DFT results

With PBEsol+D3(BJ), we obtain for NaAgS [P4/nmm, no. 129] an average volume per atom of 18.1 A^3/atom.